Simulation summary

TiMoRh3Co3 [P4mm] was studied in DFT (PBEsol), where its formation energy equals -0.32 eV/atom.

Within rev-vdW-DF2, SnMoSe4 [P-6m2] (at a pressure of 6 GPa) is found to have a density of states at the Fermi level of 0.336 states/eV per atom.